DFT results

cubic Lu2MnSe4 (space group No. 227) by r2SCAN+rVV10 -> quadrupole coupling size (Mn) 0.058 MHz, highest NQR line (Mn) 0.017 MHz, field gradient Vzz (Se) 7.45 ×10²¹ V/m², field gradient's asymmetry (Se) 0.00
trigonal RbNaCeBr6 (space group No. 163) by r2SCAN+rVV10 -> quadrupole coupling size (Na) 0.075 MHz, highest NQR line (Na) 0.038 MHz, field gradient Vzz (Ce) -1.71 ×10²¹ V/m², field gradient's asymmetry (Ce) 0.00, field gradient Vzz (Br) 8.56 ×10²¹ V/m², field gradient's asymmetry (Br) 0.27